- thermal ALD of Mo on Mo(321) from MoF6, then Si2H6, doses: 10 Pa for 2 s then 100 Pa for 10 s, with 5 s purges: a mean-field microkinetic model on r2SCAN+rVV10//rev-vdW-DF2 (worse than guessing on published processes) (remark: this model missed its lab check; every site acts as a step edge in the model; some by-products' volatility is assumed; self-limited growth; the outcome rests on a by-product's vapour pressure, which is very unsure) net Mo gain per ALD cycle at a substrate temperature of 200 °C 7.8 atoms/nm²